Formula	Symmetry	System	Theory	Remark	Result
Hf<sub>4</sub>Co<sub>7</sub>Ge<sub>6</sub>	Im-3m, cubic	Ti<sub>Hf</sub> defect, 25% Ti	AM05	-	electronic DOS in a window of about ±0.4 eV centered on the Fermi energy 0.504 states/eV per atom
rock-salt scandium phosphide(001) surface	Fm-3m, cubic	10.6 Å film	r2SCAN meta-GGA	doubtful: it includes the strain energy of another functional's geometry	surface energy σ 0.8 J/m2